Relaxed structures from a DFT study of SiCl4 adsorbed on Si-terminated tetragonal MoSi2(112) precovered with 6.5 Br per nm²

They can include metastable forms and reference structures, such as a clean host or a free molecule. Learned potentials proposed many of the starting structures, and made any amorphous part.

A slab (Br8Cl4Mo24Si61), relaxed in rev-vdW-DF2 with the first 48 atoms held:
97
Lattice="12.8556 0 0 -3.222 9.6417 0 0 0 30" pbc="T T F"
Si 3.178 3.18 6
Si 9.606 3.18 6
Si -0.039 6.394 6
Si 6.389 6.394 6
Si 3.172 9.608 6
Si 9.6 9.608 6
Si 5.609 2.397 6.673
Si 12.036 2.397 6.673
Si 2.392 5.611 6.673
Si 8.82 5.611 6.673
Si -0.825 8.825 6.673
Si 5.603 8.825 6.673
Mo 1.581 1.583 7.321
Mo 8.009 1.583 7.321
Mo 4.793 4.797 7.321
Mo 11.22 4.797 7.321
Mo 1.576 8.011 7.321
Mo 8.004 8.011 7.321
Si 3.982 0.769 7.968
Si 10.41 0.769 7.968
Si 0.765 3.983 7.968
Si 7.193 3.983 7.968
Si 3.977 7.197 7.968
Si 10.404 7.197 7.968
Si 3.196 3.199 8.641
Si 9.624 3.199 8.641
Si -0.02 6.413 8.641
Si 6.407 6.413 8.641
Si 3.191 9.627 8.641
Si 9.619 9.627 8.641
Mo 5.597 2.385 9.289
Mo 12.024 2.385 9.289
Mo 2.38 5.599 9.289
Mo 8.808 5.599 9.289
Mo -0.836 8.813 9.289
Mo 5.591 8.813 9.289
Si 1.57 1.571 9.937
Si 7.997 1.571 9.937
Si 4.781 4.785 9.937
Si 11.209 4.785 9.937
Si 1.564 7.999 9.937
Si 7.992 7.999 9.937
Si 4 0.787 10.609
Si 10.428 0.787 10.609
Si 0.784 4.001 10.609
Si 7.212 4.001 10.609
Si 3.995 7.215 10.609
Si 10.423 7.215 10.609
Mo 3.206 3.197 11.244
Mo 9.608 3.199 11.243
Mo -0.036 6.407 11.258
Mo 6.408 6.393 11.278
Mo 3.203 9.632 11.256
Mo 9.617 9.608 11.261
Si 5.61 2.399 11.868
Si 12.005 2.4 11.895
Si 2.415 5.606 11.851
Si 8.752 5.66 11.88
Si -0.832 8.819 11.863
Si 5.624 8.834 11.878
Si 8.039 1.623 12.602
Si -1.476 4.742 12.583
Si 1.598 1.571 12.734
Si 4.792 4.777 12.72
Si 1.578 8 12.751
Si 8.022 8.019 12.782
Mo 4.011 0.776 13.104
Mo 0.846 4 13.127
Mo 3.979 7.222 13.099
Mo 10.435 0.803 13.177
Mo -2.378 7.255 13.22
Mo 7.218 3.935 13.257
Si 3.214 3.144 13.83
Si 0.041 6.343 13.842
Si 6.268 6.626 13.837
Si 3.192 9.581 13.825
Si 9.643 9.576 13.824
Si 9.536 4.873 13.987
Si -0.45 2.234 14.486
Si 5.635 2.252 14.483
Si 9.296 2.61 14.539
Si 2.531 5.595 14.462
Si -0.522 8.746 14.46
Si 5.548 8.947 14.524
Br 6.677 5.193 15.623
Br 9.914 6.424 15.752
Br -0.208 2.244 16.737
Br 5.351 2.164 16.734
Br 2.545 5.606 16.724
Br -0.516 8.78 16.721
Br 8.996 2.638 16.783
Br 5.556 8.619 16.767
Cl 8.899 8.493 18.733
Cl 7.133 5.711 19.206
Cl 10.453 5.597 19.277
Si 8.82 6.725 19.74
Cl 8.785 7.083 21.742

A slab (Br8Cl4Mo24Si61), relaxed in rev-vdW-DF2 with the first 48 atoms held:
97
Lattice="12.8556 0 0 -3.222 9.6417 0 0 0 30" pbc="T T F"
Si 3.178 3.18 6
Si 9.606 3.18 6
Si -0.039 6.394 6
Si 6.389 6.394 6
Si 3.172 9.608 6
Si 9.6 9.608 6
Si 5.609 2.397 6.673
Si 12.036 2.397 6.673
Si 2.392 5.611 6.673
Si 8.82 5.611 6.673
Si -0.825 8.825 6.673
Si 5.603 8.825 6.673
Mo 1.581 1.583 7.321
Mo 8.009 1.583 7.321
Mo 4.793 4.797 7.321
Mo 11.22 4.797 7.321
Mo 1.576 8.011 7.321
Mo 8.004 8.011 7.321
Si 3.982 0.769 7.968
Si 10.41 0.769 7.968
Si 0.765 3.983 7.968
Si 7.193 3.983 7.968
Si 3.977 7.197 7.968
Si 10.404 7.197 7.968
Si 3.196 3.199 8.641
Si 9.624 3.199 8.641
Si -0.02 6.413 8.641
Si 6.407 6.413 8.641
Si 3.191 9.627 8.641
Si 9.619 9.627 8.641
Mo 5.597 2.385 9.289
Mo 12.024 2.385 9.289
Mo 2.38 5.599 9.289
Mo 8.808 5.599 9.289
Mo -0.836 8.813 9.289
Mo 5.591 8.813 9.289
Si 1.57 1.571 9.937
Si 7.997 1.571 9.937
Si 4.781 4.785 9.937
Si 11.209 4.785 9.937
Si 1.564 7.999 9.937
Si 7.992 7.999 9.937
Si 4 0.787 10.609
Si 10.428 0.787 10.609
Si 0.784 4.001 10.609
Si 7.212 4.001 10.609
Si 3.995 7.215 10.609
Si 10.423 7.215 10.609
Mo 3.206 3.197 11.244
Mo 9.608 3.199 11.243
Mo -0.036 6.407 11.258
Mo 6.408 6.393 11.278
Mo 3.203 9.632 11.256
Mo 9.617 9.608 11.261
Si 5.61 2.399 11.868
Si 12.005 2.4 11.895
Si 2.415 5.606 11.851
Si 8.752 5.66 11.88
Si -0.832 8.819 11.863
Si 5.624 8.834 11.878
Si 8.039 1.623 12.602
Si -1.476 4.742 12.583
Si 1.598 1.571 12.734
Si 4.792 4.777 12.72
Si 1.578 8 12.751
Si 8.022 8.019 12.782
Mo 4.011 0.776 13.104
Mo 0.846 4 13.127
Mo 3.979 7.222 13.1
Mo 10.436 0.803 13.177
Mo -2.378 7.255 13.22
Mo 7.218 3.935 13.257
Si 3.214 3.144 13.83
Si 0.041 6.343 13.842
Si 6.268 6.626 13.837
Si 3.192 9.581 13.825
Si 9.644 9.576 13.824
Si 9.536 4.874 13.987
Si -0.449 2.234 14.486
Si 5.635 2.252 14.483
Si 9.296 2.611 14.539
Si 2.531 5.595 14.462
Si -0.521 8.745 14.459
Si 5.549 8.946 14.524
Br 6.677 5.193 15.623
Br 9.912 6.426 15.751
Br -0.207 2.244 16.737
Br 5.353 2.163 16.734
Br 2.544 5.607 16.725
Br -0.512 8.778 16.72
Br 8.998 2.64 16.783
Br 5.563 8.619 16.768
Cl 8.925 8.511 18.738
Cl 7.237 5.68 19.204
Cl 10.559 5.655 19.259
Si 8.899 6.736 19.736
Cl 8.866 7.081 21.741

A slab (Br8Cl4Mo24Si61), relaxed in rev-vdW-DF2 with the first 48 atoms held:
97
Lattice="12.8556 0 0 -3.222 9.6417 0 0 0 30" pbc="T T F"
Si 3.178 3.18 6
Si 9.606 3.18 6
Si -0.039 6.394 6
Si 6.389 6.394 6
Si 3.172 9.608 6
Si 9.6 9.608 6
Si 5.609 2.397 6.673
Si 12.036 2.397 6.673
Si 2.392 5.611 6.673
Si 8.82 5.611 6.673
Si -0.825 8.825 6.673
Si 5.603 8.825 6.673
Mo 1.581 1.583 7.321
Mo 8.009 1.583 7.321
Mo 4.793 4.797 7.321
Mo 11.22 4.797 7.321
Mo 1.576 8.011 7.321
Mo 8.004 8.011 7.321
Si 3.982 0.769 7.968
Si 10.41 0.769 7.968
Si 0.765 3.983 7.968
Si 7.193 3.983 7.968
Si 3.977 7.197 7.968
Si 10.404 7.197 7.968
Si 3.196 3.199 8.641
Si 9.624 3.199 8.641
Si -0.02 6.413 8.641
Si 6.407 6.413 8.641
Si 3.191 9.627 8.641
Si 9.619 9.627 8.641
Mo 5.597 2.385 9.289
Mo 12.024 2.385 9.289
Mo 2.38 5.599 9.289
Mo 8.808 5.599 9.289
Mo -0.836 8.813 9.289
Mo 5.591 8.813 9.289
Si 1.57 1.571 9.937
Si 7.997 1.571 9.937
Si 4.781 4.785 9.937
Si 11.209 4.785 9.937
Si 1.564 7.999 9.937
Si 7.992 7.999 9.937
Si 4 0.787 10.609
Si 10.428 0.787 10.609
Si 0.784 4.001 10.609
Si 7.212 4.001 10.609
Si 3.995 7.215 10.609
Si 10.423 7.215 10.609
Mo 3.206 3.197 11.244
Mo 9.608 3.2 11.243
Mo -0.036 6.407 11.258
Mo 6.409 6.393 11.278
Mo 3.203 9.632 11.255
Mo 9.617 9.608 11.261
Si 5.61 2.4 11.868
Si 12.005 2.401 11.892
Si 2.416 5.607 11.851
Si 8.753 5.659 11.882
Si -0.832 8.819 11.863
Si 5.625 8.833 11.877
Si 8.039 1.622 12.602
Si -1.478 4.742 12.587
Si 1.598 1.571 12.735
Si 4.792 4.777 12.72
Si 1.579 8 12.751
Si 8.022 8.018 12.783
Mo 4.011 0.776 13.104
Mo 0.846 4.001 13.125
Mo 3.98 7.222 13.098
Mo 10.436 0.803 13.176
Mo -2.378 7.255 13.224
Mo 7.218 3.935 13.259
Si 3.214 3.144 13.83
Si 0.041 6.343 13.842
Si 6.269 6.622 13.838
Si 3.193 9.58 13.824
Si 9.643 9.577 13.825
Si 9.534 4.881 13.995
Si -0.452 2.237 14.479
Si 5.637 2.249 14.483
Si 9.298 2.613 14.533
Si 2.532 5.595 14.461
Si -0.521 8.747 14.459
Si 5.548 8.944 14.521
Br 6.668 5.19 15.629
Br 9.907 6.43 15.764
Br 5.355 2.158 16.733
Br -0.196 2.292 16.724
Br 2.551 5.608 16.722
Br -0.508 8.788 16.72
Br 9.002 2.61 16.778
Br 5.53 8.61 16.764
Cl 8.934 8.774 18.645
Cl 8.191 5.551 19.023
Si 8.155 7.386 19.914
Cl 6.232 7.876 20.369
Cl 9.264 7.326 21.619

A slab (Br8Cl4Mo24Si61), relaxed in rev-vdW-DF2 with the first 48 atoms held:
97
Lattice="12.8556 0 0 -3.222 9.6417 0 0 0 30" pbc="T T F"
Si 3.178 3.18 6
Si 9.606 3.18 6
Si -0.039 6.394 6
Si 6.389 6.394 6
Si 3.172 9.608 6
Si 9.6 9.608 6
Si 5.609 2.397 6.673
Si 12.036 2.397 6.673
Si 2.392 5.611 6.673
Si 8.82 5.611 6.673
Si -0.825 8.825 6.673
Si 5.603 8.825 6.673
Mo 1.581 1.583 7.321
Mo 8.009 1.583 7.321
Mo 4.793 4.797 7.321
Mo 11.22 4.797 7.321
Mo 1.576 8.011 7.321
Mo 8.004 8.011 7.321
Si 3.982 0.769 7.968
Si 10.41 0.769 7.968
Si 0.765 3.983 7.968
Si 7.193 3.983 7.968
Si 3.977 7.197 7.968
Si 10.404 7.197 7.968
Si 3.196 3.199 8.641
Si 9.624 3.199 8.641
Si -0.02 6.413 8.641
Si 6.407 6.413 8.641
Si 3.191 9.627 8.641
Si 9.619 9.627 8.641
Mo 5.597 2.385 9.289
Mo 12.024 2.385 9.289
Mo 2.38 5.599 9.289
Mo 8.808 5.599 9.289
Mo -0.836 8.813 9.289
Mo 5.591 8.813 9.289
Si 1.57 1.571 9.937
Si 7.997 1.571 9.937
Si 4.781 4.785 9.937
Si 11.209 4.785 9.937
Si 1.564 7.999 9.937
Si 7.992 7.999 9.937
Si 4 0.787 10.609
Si 10.428 0.787 10.609
Si 0.784 4.001 10.609
Si 7.212 4.001 10.609
Si 3.995 7.215 10.609
Si 10.423 7.215 10.609
Mo 3.206 3.196 11.244
Mo 9.608 3.2 11.243
Mo -0.036 6.407 11.258
Mo 6.408 6.393 11.277
Mo 3.204 9.632 11.257
Mo 9.617 9.608 11.259
Si 5.61 2.399 11.869
Si 12.005 2.401 11.893
Si 2.416 5.607 11.851
Si 8.753 5.66 11.88
Si -0.832 8.819 11.863
Si 5.625 8.833 11.877
Si 8.039 1.622 12.603
Si -1.478 4.742 12.587
Si 1.598 1.571 12.735
Si 4.792 4.776 12.72
Si 1.579 8 12.752
Si 8.02 8.017 12.783
Mo 4.01 0.775 13.104
Mo 0.846 4 13.126
Mo 3.982 7.222 13.101
Mo 10.437 0.803 13.174
Mo -2.379 7.256 13.222
Mo 7.218 3.936 13.258
Si 3.214 3.145 13.832
Si 0.039 6.345 13.841
Si 6.271 6.614 13.838
Si 3.196 9.579 13.827
Si 9.642 9.578 13.821
Si 9.532 4.88 13.992
Si -0.452 2.236 14.484
Si 5.639 2.244 14.482
Si 9.3 2.613 14.532
Si 2.523 5.6 14.46
Si -0.53 8.752 14.459
Si 5.565 8.936 14.524
Br 6.666 5.182 15.631
Br 9.9 6.436 15.76
Br 5.356 2.148 16.732
Br -0.213 2.245 16.731
Br 2.501 5.617 16.723
Br -0.535 8.8 16.72
Br 8.992 2.627 16.772
Br 5.605 8.609 16.77
Cl 5.333 5.366 19.121
Cl 8.605 5.924 19.147
Si 7.071 4.992 20.113
Cl 7.412 2.986 20.157
Cl 6.94 5.703 22.015

A slab (Br8Cl4Mo24Si61), relaxed in rev-vdW-DF2 with the first 48 atoms held:
97
Lattice="12.8556 0 0 -3.222 9.6417 0 0 0 30" pbc="T T F"
Si 3.178 3.18 6
Si 9.606 3.18 6
Si -0.039 6.394 6
Si 6.389 6.394 6
Si 3.172 9.608 6
Si 9.6 9.608 6
Si 5.609 2.397 6.673
Si 12.036 2.397 6.673
Si 2.392 5.611 6.673
Si 8.82 5.611 6.673
Si -0.825 8.825 6.673
Si 5.603 8.825 6.673
Mo 1.581 1.583 7.321
Mo 8.009 1.583 7.321
Mo 4.793 4.797 7.321
Mo 11.22 4.797 7.321
Mo 1.576 8.011 7.321
Mo 8.004 8.011 7.321
Si 3.982 0.769 7.968
Si 10.41 0.769 7.968
Si 0.765 3.983 7.968
Si 7.193 3.983 7.968
Si 3.977 7.197 7.968
Si 10.404 7.197 7.968
Si 3.196 3.199 8.641
Si 9.624 3.199 8.641
Si -0.02 6.413 8.641
Si 6.407 6.413 8.641
Si 3.191 9.627 8.641
Si 9.619 9.627 8.641
Mo 5.597 2.385 9.289
Mo 12.024 2.385 9.289
Mo 2.38 5.599 9.289
Mo 8.808 5.599 9.289
Mo -0.836 8.813 9.289
Mo 5.591 8.813 9.289
Si 1.57 1.571 9.937
Si 7.997 1.571 9.937
Si 4.781 4.785 9.937
Si 11.209 4.785 9.937
Si 1.564 7.999 9.937
Si 7.992 7.999 9.937
Si 4 0.787 10.609
Si 10.428 0.787 10.609
Si 0.784 4.001 10.609
Si 7.212 4.001 10.609
Si 3.995 7.215 10.609
Si 10.423 7.215 10.609
Mo 3.206 3.197 11.244
Mo 9.608 3.199 11.243
Mo -0.036 6.407 11.258
Mo 6.408 6.393 11.278
Mo 3.203 9.632 11.256
Mo 9.617 9.608 11.261
Si 5.61 2.399 11.868
Si 12.005 2.4 11.895
Si 2.415 5.606 11.851
Si 8.752 5.66 11.88
Si -0.832 8.819 11.863
Si 5.624 8.834 11.878
Si 8.039 1.623 12.602
Si -1.476 4.742 12.583
Si 1.598 1.571 12.734
Si 4.792 4.777 12.72
Si 1.578 8 12.75
Si 8.022 8.019 12.782
Mo 4.011 0.776 13.104
Mo 0.846 4 13.127
Mo 3.979 7.222 13.1
Mo 10.436 0.803 13.177
Mo -2.378 7.255 13.22
Mo 7.218 3.935 13.257
Si 3.214 3.144 13.83
Si 0.041 6.343 13.842
Si 6.268 6.626 13.837
Si 3.192 9.581 13.825
Si 9.644 9.576 13.824
Si 9.536 4.874 13.987
Si -0.45 2.234 14.486
Si 5.634 2.252 14.483
Si 9.296 2.611 14.539
Si 2.53 5.596 14.462
Si -0.521 8.746 14.46
Si 5.547 8.947 14.524
Br 6.677 5.193 15.623
Br 9.913 6.425 15.751
Br -0.208 2.242 16.737
Br 5.352 2.164 16.734
Br 2.545 5.607 16.725
Br -0.514 8.779 16.721
Br 8.997 2.639 16.783
Br 5.559 8.619 16.768
Cl 8.909 8.501 18.738
Cl 7.165 5.704 19.207
Cl 10.487 5.614 19.265
Si 8.847 6.728 19.739
Cl 8.818 7.077 21.743
